{"compound": "aqueous cleavage of the Hf-O bond of HfF3-OSi(OH)3 (a cluster model of a silicate of Hf) by water", "system": "3 extra explicit H2O, pure water, hydrolysis reaction", "method": "PBE0-D3(BJ)/SMD//B3LYP-D4", "remark": "this method missed its lab check; includes the metal's uptake of water; the metal may hold too few waters; forms with a further bridge, which can be much lower, were left out", "Gibbs energy of the reactant complex relative to the separated reactants (25 °C) [kJ/mol]": -78.5, "Gibbs energy of the product complex relative to the separated reactants (25 °C) [kJ/mol]": -51.4}
{"compound": "the aqueous cleavage of the Si-O bond of SiF2-O in the ring SiF2O(SiH2O) (a cluster model of strained SiO2) by OH⁻", "system": "3 further explicit waters, etchant at 1 mol/L, associative path", "method": "ωB97M-V/C-PCM//B3LYP-D4", "remark": "this method missed its lab check", "Gibbs energy of the reactant complex relative to the separated reactants (25 °C) [kJ/mol]": 41.0, "Gibbs energy of the intermediate relative to the separated reactants (adduct, 25 °C) [kJ/mol]": -125.1, "Gibbs energy of the second transition state relative to the separated reactants (Si-O breaks, 25 °C) [kJ/mol]": -120.7, "Gibbs energy of the product complex relative to the separated reactants (25 °C) [kJ/mol]": -182.6}
{"compound": "H₃PO₄-promoted Si–N hydrolysis of the silicon nitride model cluster Si(NH₂)₃-NHSiH₃ in water", "system": "associative attack at 1 molar etchant, with 3 more water molecules included explicitly", "method": "LC-ωPBE-D3(BJ)/SMD//B3LYP-D4", "remark": "this method missed its lab check", "Gibbs energy of the reactant complex relative to the separated reactants (25 °C) [kJ/mol]": -12.0, "Gibbs energy of the first transition state relative to the separated reactants (Si-O forms, 25 °C) [kJ/mol]": -1.5, "Gibbs energy of the first intermediate relative to the separated reactants (adduct, 25 °C) [kJ/mol]": -21.0, "Gibbs energy of the second intermediate relative to the separated reactants (adduct, 25 °C) [kJ/mol]": -12.7, "Gibbs energy of the third intermediate relative to the separated reactants (adduct, 25 °C) [kJ/mol]": -70.0, "Gibbs energy of the fourth intermediate relative to the separated reactants (adduct, 25 °C) [kJ/mol]": -56.8}
{"compound": "hydrolytic cleavage of the germanium–oxygen bond of the GeO₂ model compound Ge(OH)₃-OGeH₃ by H2O in an aqueous medium", "system": "in neat water with 3 additional explicit waters, associative route", "method": "LC-ωPBE-D3(BJ)/SMD//B3LYP-D4", "remark": "this method missed its lab check", "Gibbs energy of the reactant complex relative to the separated reactants (25 °C) [kJ/mol]": 17.8, "Gibbs energy of the first intermediate relative to the separated reactants (adduct, 25 °C) [kJ/mol]": 38.3, "Gibbs energy of the second intermediate relative to the separated reactants (adduct, 25 °C) [kJ/mol]": 67.6, "Gibbs energy of the third intermediate relative to the separated reactants (adduct, 25 °C) [kJ/mol]": 40.3, "Gibbs energy of the fourth transition state relative to the separated reactants (Ge-O breaks, 25 °C) [kJ/mol]": 42.6, "Gibbs energy of the product complex relative to the separated reactants (25 °C) [kJ/mol]": 21.6}
{"compound": "silicon–chlorine bond cleavage by H₃PO₄ in aqueous media on a halogen-etched silicon surface modeled as a Si(SiH₃)₃–Cl cluster", "system": "associative attack at 1 molar etchant, with 3 more water molecules included explicitly", "method": "ωB97M-V/SMD//B3LYP-D4", "remark": "this method missed its lab check", "Gibbs energy of the reactant complex relative to the separated reactants (25 °C) [kJ/mol]": 23.7, "Gibbs energy of the first transition state relative to the separated reactants (Si-O forms, 25 °C) [kJ/mol]": 25.4, "Gibbs energy of the intermediate relative to the separated reactants (adduct, 25 °C) [kJ/mol]": 15.7, "Gibbs energy of the product complex relative to the separated reactants (25 °C) [kJ/mol]": 22.2}
{"compound": "aqueous cleavage of the Ti-O bond of Ti(OH)3-OSi(OH)3 (a cluster model of a silicate of Ti) by acid hydrolysis with H3O⁺", "system": "microsolvated by 3 additional H2O, c(etchant) = 1 mol/L, bond hydrolysis", "method": "PBE0-D3(BJ)/SMD//B3LYP-D4", "remark": "this method missed its lab check; includes the metal's uptake of water; the metal may hold too few waters; forms with a further bridge, which can be much lower, were left out", "Gibbs energy of the reactant complex relative to the separated reactants (25 °C) [kJ/mol]": 1.6, "Gibbs energy of the transition state relative to the separated reactants (Ti-O breaks, 25 °C) [kJ/mol]": 39.4, "Gibbs energy of the product complex relative to the separated reactants (25 °C) [kJ/mol]": 29.1}
{"compound": "aqueous cleavage of the Si-O bond of Si(C2H5)(OH)2-OSiH3 (a cluster model of a low-k film or a silane's monolayer) by water", "system": "in neat water with 3 additional explicit waters, associative route", "method": "ωB97M-V/SMD//B3LYP-D4", "remark": "this method missed its lab check", "Gibbs energy of the reactant complex relative to the separated reactants (25 °C) [kJ/mol]": 13.9, "Gibbs energy of the intermediate relative to the separated reactants (adduct, 25 °C) [kJ/mol]": 110.9, "Gibbs energy of the product complex relative to the separated reactants (25 °C) [kJ/mol]": 29.8}
{"compound": "reaction of the silicon oxynitride model cluster Si(NH₂)₃-OSiH₃ with aqueous OH⁻ to break the Si–O bond", "system": "associative attack at 1 molar etchant, with 3 more water molecules included explicitly", "method": "DLPNO-CCSD(T)/CBS//B3LYP-D4 plus ωB97M-V/SMD solvation", "remark": "this method missed its lab check", "Gibbs energy of the reactant complex relative to the separated reactants (25 °C) [kJ/mol]": 34.8, "Gibbs energy of the first transition state relative to the separated reactants (Si-O forms and H transfer, 25 °C) [kJ/mol]": 72.2, "Gibbs energy of the intermediate relative to the separated reactants (adduct, 25 °C) [kJ/mol]": 21.2, "Gibbs energy of the second transition state relative to the separated reactants (Si-O breaks, 25 °C) [kJ/mol]": 49.2, "Gibbs energy of the product complex relative to the separated reactants (25 °C) [kJ/mol]": -8.7}
{"compound": "breaking of the silicon-silicon bond in SiH(SiH₃)(OH)-SiH₃ (a molecular model of silicon) by the HF₂⁻ ion in water", "system": "associative attack at 1 molar etchant, with 3 more water molecules included explicitly", "method": "ωB97M-V/SMD//B3LYP-D4", "remark": "this method missed its lab check", "Gibbs energy of the reactant complex relative to the separated reactants (25 °C) [kJ/mol]": 19.5, "Gibbs energy of the first transition state relative to the separated reactants (Si-F forms and 2 H transfers, 25 °C) [kJ/mol]": 54.5, "Gibbs energy of the first intermediate relative to the separated reactants (adduct, 25 °C) [kJ/mol]": 32.7, "Gibbs energy of the second transition state relative to the separated reactants (Si-Si breaks, 25 °C) [kJ/mol]": 61.0, "Gibbs energy of the second intermediate relative to the separated reactants (with the bond broken and a new group on the center, 25 °C) [kJ/mol]": 56.7, "Gibbs energy of the third transition state relative to the separated reactants (2 H transfers, 25 °C) [kJ/mol]": 59.7}
{"compound": "solution-phase oxidation by ClO⁻ of the Si–Si linkage in Si(SiH₃)₂(OH)–SiH₃ (a cluster mimicking silicon, with water as solvent)", "system": "multistep oxidation in 1 M etchant with 3 extra explicit solvent waters", "method": "ωB97M-V/SMD//B3LYP-D4", "remark": "this method missed its lab check", "Gibbs energy of the reactant complex relative to the separated reactants (25 °C) [kJ/mol]": 17.9, "Gibbs energy of the first transition state relative to the separated reactants (Si-O forms, 25 °C) [kJ/mol]": 40.3, "Gibbs energy of the intermediate relative to the separated reactants (with the bond whole, 25 °C) [kJ/mol]": 30.5, "Gibbs energy of the second transition state relative to the separated reactants (Si-O forms, Si-Si breaks and O-Cl breaks, 25 °C) [kJ/mol]": 44.6, "Gibbs energy of the product complex relative to the separated reactants (25 °C) [kJ/mol]": -479.3}
{"compound": "Si-Si oxidation step for Si in HCl/H₂O₂/H2O solution (cluster model: Si(SiH₃)₂(OH)-SiH₃)", "system": "multi-step oxidation pathway, 3 extra explicit waters, 1 mol L⁻¹ pre-associated etchant", "method": "LC-ωPBE-D3(BJ)/SMD//B3LYP-D4", "remark": "this method missed its lab check", "Gibbs energy of the reactant complex relative to the separated reactants (25 °C) [kJ/mol]": 18.9, "Gibbs energy of the first transition state relative to the separated reactants (Si-O forms and H transfer, 25 °C) [kJ/mol]": 106.9, "Gibbs energy of the intermediate relative to the separated reactants (adduct, 25 °C) [kJ/mol]": 105.1, "Gibbs energy of the second transition state relative to the separated reactants (Si-O forms, Si-Si breaks, O-O breaks and 2 H transfers, 25 °C) [kJ/mol]": 135.4, "Gibbs energy of the product complex relative to the separated reactants (25 °C) [kJ/mol]": -502.7}
{"compound": "the aqueous oxidation of the Ge-H bond of GeH(GeH3)(OH)-H (a cluster model of germanium) by HO2⁻", "system": "3 further explicit waters, etchant at 1 mol/L, multistep oxidation", "method": "ωB97M-V/C-PCM//B3LYP-D4", "remark": "this method missed its lab check", "Gibbs energy of the reactant complex relative to the separated reactants (25 °C) [kJ/mol]": 15.6, "Gibbs energy of the intermediate relative to the separated reactants (adduct, 25 °C) [kJ/mol]": 5.1, "Gibbs energy of the product complex relative to the separated reactants (25 °C) [kJ/mol]": -359.2}
{"compound": "Si–N bond cleavage by HF together with H₃O⁺ in the silicon nitride cluster model Si(OH)F₂-NHSiH₃ in aqueous solution", "system": "3 extra explicit H2O, [preassociated etchant] = 1 M, associative mechanism", "method": "PBE0-D3(BJ)/SMD//B3LYP-D4", "remark": "this method missed its lab check", "Gibbs energy of the reactant complex relative to the separated reactants (25 °C) [kJ/mol]": 23.9, "Gibbs energy of the first transition state relative to the separated reactants (Si-F forms and 2 H transfers, 25 °C) [kJ/mol]": 53.3, "Gibbs energy of the first intermediate relative to the separated reactants (adduct, 25 °C) [kJ/mol]": 23.5, "Gibbs energy of the second intermediate relative to the separated reactants (adduct, 25 °C) [kJ/mol]": -15.8, "Gibbs energy of the product complex relative to the separated reactants (25 °C) [kJ/mol]": -45.7}
{"compound": "aqueous cleavage of the Hf-N bond of Hf(NH2)3-NHHf(NH2)3 (a cluster model of a nitrogen-rich nitride of Hf) by water", "system": "3 extra explicit H2O, pure water, hydrolysis reaction", "method": "LC-ωPBE-D3(BJ)/SMD//B3LYP-D4", "remark": "this method missed its lab check; includes the metal's uptake of water; the metal may hold too few waters; forms with a further bridge, which can be much lower, were left out", "Gibbs energy of the reactant complex relative to the separated reactants (25 °C) [kJ/mol]": -421.8, "Gibbs energy of the transition state relative to the separated reactants (Hf-N breaks, 25 °C) [kJ/mol]": -364.6, "Gibbs energy of the product complex relative to the separated reactants (25 °C) [kJ/mol]": -373.2}
{"compound": "WO₂(OH)-OWO₂OH + NH₂OH(aq) (W–O cleavage, attack via the etchant's O, WO₃ cluster model)", "system": "explicit solvation by 3 further H2O, 1 mol dm⁻³ etchant, mechanism in which the metal first coordinates the new ligand", "method": "PBE0-D3(BJ)/SMD//B3LYP-D4", "remark": "this method missed its lab check; includes the metal's uptake of water; the metal may hold too few waters; forms with a further bridge, which can be much lower, were left out", "Gibbs energy of the reactant complex relative to the separated reactants (25 °C) [kJ/mol]": -47.5, "Gibbs energy of the first transition state relative to the separated reactants (W-O forms and H transfer, 25 °C) [kJ/mol]": -19.6, "Gibbs energy of the first intermediate relative to the separated reactants (with the bond whole and a new group other than water on the metal, 25 °C) [kJ/mol]": -47.4, "Gibbs energy of the second transition state relative to the separated reactants (H transfer, 25 °C) [kJ/mol]": -8.6, "Gibbs energy of the second intermediate relative to the separated reactants (with the bond whole and a new group other than water on the metal, 25 °C) [kJ/mol]": -17.1, "Gibbs energy of the product complex relative to the separated reactants (25 °C) [kJ/mol]": -9.0}
{"compound": "NH₃-promoted Si–N hydrolysis of the silicon nitride model cluster Si(NH₂)₃-NH₂ in water", "system": "associative attack at 1 molar etchant, with 3 more water molecules included explicitly", "method": "r2SCAN-D4/SMD//B3LYP-D4", "remark": "this method missed its lab check", "Gibbs energy of the reactant complex relative to the separated reactants (25 °C) [kJ/mol]": 10.2, "Gibbs energy of the first intermediate relative to the separated reactants (adduct, 25 °C) [kJ/mol]": 51.9, "Gibbs energy of the second intermediate relative to the separated reactants (adduct, 25 °C) [kJ/mol]": -6.1, "Gibbs energy of the third intermediate relative to the separated reactants (adduct, 25 °C) [kJ/mol]": -6.0, "Gibbs energy of the third transition state relative to the separated reactants (Si-N breaks, 25 °C) [kJ/mol]": -4.4, "Gibbs energy of the product complex relative to the separated reactants (25 °C) [kJ/mol]": -59.9}
{"compound": "H₃PO₄-mediated Ge–O cleavage of Ge(OH)₂F-OSiH₃ in water (cluster model for the oxide of SiGe)", "system": "associative attack at 1 molar etchant, with 3 more water molecules included explicitly", "method": "PBE0-D3(BJ)/SMD//B3LYP-D4", "remark": "this method missed its lab check", "Gibbs energy of the reactant complex relative to the separated reactants (25 °C) [kJ/mol]": 8.4, "Gibbs energy of the first transition state relative to the separated reactants (Ge-O forms, 25 °C) [kJ/mol]": 20.6, "Gibbs energy of the first intermediate relative to the separated reactants (adduct, 25 °C) [kJ/mol]": -4.9, "Gibbs energy of the second transition state relative to the separated reactants (H transfer, 25 °C) [kJ/mol]": 14.7, "Gibbs energy of the second intermediate relative to the separated reactants (adduct, 25 °C) [kJ/mol]": 16.2, "Gibbs energy of the third transition state relative to the separated reactants (Ge-O breaks, 25 °C) [kJ/mol]": 40.9}
{"compound": "the aqueous cleavage of the Si-O bond of Si(OH)2-O in the ring Si(OH)2O(SiH2O)2 (a cluster model of strained SiO2) by OH⁻", "system": "3 further explicit waters, etchant at 1 mol/L, associative path", "method": "PBE0-D3(BJ)/SMD//B3LYP-D4", "remark": "this method missed its lab check", "Gibbs energy of the reactant complex relative to the separated reactants (25 °C) [kJ/mol]": -18.0, "Gibbs energy of the first transition state relative to the separated reactants (Si-O forms and 2 H transfers, 25 °C) [kJ/mol]": 42.8, "Gibbs energy of the intermediate relative to the separated reactants (adduct, 25 °C) [kJ/mol]": 6.4, "Gibbs energy of the second transition state relative to the separated reactants (Si-O breaks, 25 °C) [kJ/mol]": 19.7, "Gibbs energy of the product complex relative to the separated reactants (25 °C) [kJ/mol]": -32.6}
{"compound": "the aqueous oxidation of the Si-H bond of Si(SiH3)3-H (a cluster model of silicon) by ClO⁻", "system": "3 further explicit waters, etchant at 1 mol/L, multistep oxidation", "method": "r2SCAN-D4/SMD//B3LYP-D4", "remark": "this method missed its lab check", "Gibbs energy of the reactant complex relative to the separated reactants (25 °C) [kJ/mol]": 35.1, "Gibbs energy of the first transition state relative to the separated reactants (Si-O forms, 25 °C) [kJ/mol]": 60.0, "Gibbs energy of the intermediate relative to the separated reactants (adduct, 25 °C) [kJ/mol]": 47.4, "Gibbs energy of the second transition state relative to the separated reactants (H-O forms, Si-H breaks and O-Cl breaks, 25 °C) [kJ/mol]": 50.5, "Gibbs energy of the product complex relative to the separated reactants (25 °C) [kJ/mol]": -353.6}
{"compound": "acid hydrolysis of the Zr–O bond in the ZrO₂ cluster model ZrF₃-OZr(OH)₃ by aqueous H₃O⁺", "system": "microsolvated by 3 additional H2O, c(etchant) = 1 mol/L, bond hydrolysis", "method": "r2SCAN-D4/SMD//B3LYP-D4", "remark": "this method missed its lab check; includes the metal's uptake of water; the metal may hold too few waters; forms with a further bridge, which can be much lower, were left out", "Gibbs energy of the reactant complex relative to the separated reactants (25 °C) [kJ/mol]": -109.1, "Gibbs energy of the transition state relative to the separated reactants (Zr-O breaks, 25 °C) [kJ/mol]": -58.6, "Gibbs energy of the product complex relative to the separated reactants (25 °C) [kJ/mol]": -82.1}
{"compound": "the aqueous cleavage of the Si-O bond of Si(OH)2-O in the ring Si(OH)2O(SiH2O) (a cluster model of strained SiO2) by HF with H3O⁺", "system": "3 further explicit waters, etchant at 1 mol/L, its parts already together, associative path", "method": "PBE0-D3(BJ)/SMD//B3LYP-D4", "remark": "this method missed its lab check", "Gibbs energy of the reactant complex relative to the separated reactants (25 °C) [kJ/mol]": 24.5, "Gibbs energy of the first transition state relative to the separated reactants (Si-F forms and 2 H transfers, 25 °C) [kJ/mol]": 36.1, "Gibbs energy of the intermediate relative to the separated reactants (adduct, 25 °C) [kJ/mol]": -12.1, "Gibbs energy of the product complex relative to the separated reactants (25 °C) [kJ/mol]": -95.4}
{"compound": "the aqueous oxidation of the Si-Si bond of Si(SiH3)(OH)2-SiH3 (a cluster model of silicon) by H2O2 with NH3", "system": "3 further explicit waters, etchant at 1 mol/L, its parts already together, multistep oxidation", "method": "LC-ωPBE-D3(BJ)/SMD//B3LYP-D4", "remark": "this method missed its lab check", "Gibbs energy of the reactant complex relative to the separated reactants (25 °C) [kJ/mol]": 13.9, "Gibbs energy of the first transition state relative to the separated reactants (Si-O forms, 25 °C) [kJ/mol]": 54.4, "Gibbs energy of the intermediate relative to the separated reactants (adduct, 25 °C) [kJ/mol]": 30.4, "Gibbs energy of the second transition state relative to the separated reactants (Si-O forms, Si-Si breaks, O-O breaks and H transfer, 25 °C) [kJ/mol]": 62.1, "Gibbs energy of the product complex relative to the separated reactants (25 °C) [kJ/mol]": -523.1}
{"compound": "the aqueous cleavage of the Si-Br bond of SiH2(SiH3)-Br (a cluster model of silicon after a halogen's etch) by F⁻", "system": "3 further explicit waters, etchant at 1 mol/L, associative path", "method": "ωB97M-V/C-PCM//B3LYP-D4", "remark": "this method missed its lab check", "Gibbs energy of the reactant complex relative to the separated reactants (25 °C) [kJ/mol]": 34.3, "Gibbs energy of the intermediate relative to the separated reactants (adduct, 25 °C) [kJ/mol]": -53.0, "Gibbs energy of the product complex relative to the separated reactants (25 °C) [kJ/mol]": -64.2}
{"compound": "aqueous cleavage of the Si-Si bond of SiH2(OH)-SiH2BH3⁻ (a cluster model of boron-doped silicon) by HF", "system": "associative attack at 1 molar etchant, with 3 more water molecules included explicitly", "method": "PBE0-D3(BJ)/SMD//B3LYP-D4", "remark": "this method missed its lab check", "Gibbs energy of the reactant complex relative to the separated reactants (25 °C) [kJ/mol]": 15.6, "Gibbs energy of the intermediate relative to the separated reactants (adduct, 25 °C) [kJ/mol]": 72.3, "Gibbs energy of the second transition state relative to the separated reactants (Si-Si breaks and H transfer, 25 °C) [kJ/mol]": 130.5, "Gibbs energy of the product complex relative to the separated reactants (25 °C) [kJ/mol]": -77.9}
{"compound": "the aqueous oxidation of the Ge-Ge bond of Ge(GeH3)2(OH)-GeH3 (a cluster model of germanium) by peracetic acid", "system": "3 further explicit waters, etchant at 1 mol/L, one-step oxidation", "method": "r2SCAN-D4/SMD//B3LYP-D4", "remark": "this method missed its lab check", "Gibbs energy of the reactant complex relative to the separated reactants (25 °C) [kJ/mol]": 14.2, "Gibbs energy of the transition state relative to the separated reactants (3 Ge-O bonds form, Ge-Ge breaks and O-O breaks, 25 °C) [kJ/mol]": 73.9, "Gibbs energy of the product complex relative to the separated reactants (25 °C) [kJ/mol]": -351.2}
{"compound": "wet-etch step in which aqueous OH⁻ breaks the Si-H bond of the silicon model cluster SiH(SiH₃)₂-H", "system": "associative attack at 1 molar etchant, with 2 more water molecules included explicitly", "method": "DLPNO-CCSD(T)/CBS//B3LYP-D4 plus ωB97M-V/SMD solvation", "remark": "this method missed its lab check", "Gibbs energy of the reactant complex relative to the separated reactants (25 °C) [kJ/mol]": 32.7, "Gibbs energy of the first transition state relative to the separated reactants (Si-O forms, 25 °C) [kJ/mol]": 42.3, "Gibbs energy of the first intermediate relative to the separated reactants (adduct, 25 °C) [kJ/mol]": 27.2, "Gibbs energy of the second intermediate relative to the separated reactants (with the bond broken and a new group on the center, 25 °C) [kJ/mol]": 54.4, "Gibbs energy of the product complex relative to the separated reactants (25 °C) [kJ/mol]": -63.0}
{"compound": "aqueous-phase Si–O bond scission in the SiO₂ model cluster Si(OH)₃-OSiH₃ by H2O with the assistance of H₂PO₄⁻", "system": "associative attack at 1 molar etchant, with 3 more water molecules included explicitly", "method": "ωB97M-V/SMD//B3LYP-D4", "remark": "this method missed its lab check", "Gibbs energy of the reactant complex relative to the separated reactants (25 °C) [kJ/mol]": 11.6, "Gibbs energy of the first transition state relative to the separated reactants (Si-O forms, 25 °C) [kJ/mol]": 49.4, "Gibbs energy of the first intermediate relative to the separated reactants (adduct, 25 °C) [kJ/mol]": 42.7, "Gibbs energy of the second transition state relative to the separated reactants (H transfer, 25 °C) [kJ/mol]": 52.8, "Gibbs energy of the second intermediate relative to the separated reactants (adduct, 25 °C) [kJ/mol]": 52.1, "Gibbs energy of the third transition state relative to the separated reactants (Si-O breaks and H transfer, 25 °C) [kJ/mol]": 57.1}
{"compound": "aqueous Si-O scission with HF as the etching species (Si(OSiH₃)(OH)F-OSiH₃ cluster for SiO₂)", "system": "associative attack at 1 molar etchant, with 3 more water molecules included explicitly", "method": "r2SCAN-D4/SMD//B3LYP-D4", "remark": "this method missed its lab check", "Gibbs energy of the reactant complex relative to the separated reactants (25 °C) [kJ/mol]": 17.1, "Gibbs energy of the first transition state relative to the separated reactants (Si-F forms and 2 H transfers, 25 °C) [kJ/mol]": 38.2, "Gibbs energy of the first intermediate relative to the separated reactants (adduct, 25 °C) [kJ/mol]": 15.8, "Gibbs energy of the second transition state relative to the separated reactants (H transfer, 25 °C) [kJ/mol]": 28.6, "Gibbs energy of the second intermediate relative to the separated reactants (adduct, 25 °C) [kJ/mol]": 33.5, "Gibbs energy of the third transition state relative to the separated reactants (Si-O breaks, 25 °C) [kJ/mol]": 40.9}
{"compound": "Ge–Ge scission by F⁻ in aqueous media (germanium modeled as the GeHF₂–GeH₃ cluster)", "system": "associative attack at 1 molar etchant, with 3 more water molecules included explicitly", "method": "r2SCAN-D4/SMD//B3LYP-D4", "remark": "this method missed its lab check", "Gibbs energy of the reactant complex relative to the separated reactants (25 °C) [kJ/mol]": 33.6, "Gibbs energy of the first intermediate relative to the separated reactants (adduct, 25 °C) [kJ/mol]": 4.5, "Gibbs energy of the second transition state relative to the separated reactants (Ge-O forms, 25 °C) [kJ/mol]": 54.5, "Gibbs energy of the second intermediate relative to the separated reactants (adduct, 25 °C) [kJ/mol]": 47.0, "Gibbs energy of the third transition state relative to the separated reactants (Ge-Ge breaks, 25 °C) [kJ/mol]": 113.9, "Gibbs energy of the third intermediate relative to the separated reactants (with the bond broken and a new group on the center, 25 °C) [kJ/mol]": 98.8}
{"compound": "joint attack of aqueous HF and H₃O⁺ on cluster-modeled low-k organosilicate (Si(OSiH₃)(CH₃)₂-OSiH₃) with Si-O bond rupture", "system": "direct mechanism with no adduct intermediate, 3 additional explicit waters, preformed etchant complex at 1 mol/L", "method": "PBE0-D3(BJ)/SMD//B3LYP-D4", "remark": "this method missed its lab check", "Gibbs energy of the reactant complex relative to the separated reactants (25 °C) [kJ/mol]": 28.2, "Gibbs energy of the transition state relative to the separated reactants (Si-F forms, Si-O breaks and 3 H transfers, 25 °C) [kJ/mol]": 84.6, "Gibbs energy of the product complex relative to the separated reactants (25 °C) [kJ/mol]": 11.7}
{"compound": "acid hydrolysis of the Al–As bond in the AlAs cluster model AlCl₂(H₂O)-AsH₂ by aqueous H₃O⁺", "system": "microsolvated by 3 additional H2O, c(etchant) = 1 mol/L, bond hydrolysis", "method": "LC-ωPBE-D3(BJ)/SMD//B3LYP-D4", "remark": "this method missed its lab check; includes the metal's uptake of water; the metal may hold too few waters", "Gibbs energy of the reactant complex relative to the separated reactants (25 °C) [kJ/mol]": 20.6, "Gibbs energy of the first transition state relative to the separated reactants (H transfer, 25 °C) [kJ/mol]": 34.0, "Gibbs energy of the intermediate relative to the separated reactants (with the bond whole and no new group other than water on the metal, 25 °C) [kJ/mol]": -63.1, "Gibbs energy of the product complex relative to the separated reactants (25 °C) [kJ/mol]": -70.2}
{"compound": "Si-Sn oxidation reaction of SiF₃-SnH₃ (a molecular model of SiGeSn) with aqueous peroxyacetic acid", "system": "multistep oxidation in 1 M etchant with 3 extra explicit solvent waters", "method": "ωB97M-V/C-PCM//B3LYP-D4", "remark": "this method missed its lab check", "Gibbs energy of the reactant complex relative to the separated reactants (25 °C) [kJ/mol]": 34.6, "Gibbs energy of the first transition state relative to the separated reactants (Si-O forms and 2 H transfers, 25 °C) [kJ/mol]": 45.5, "Gibbs energy of the intermediate relative to the separated reactants (adduct, 25 °C) [kJ/mol]": 35.1, "Gibbs energy of the second transition state relative to the separated reactants (Sn-O forms, Si-Sn breaks, O-O breaks and 2 H transfers, 25 °C) [kJ/mol]": 56.7, "Gibbs energy of the product complex relative to the separated reactants (25 °C) [kJ/mol]": -466.7}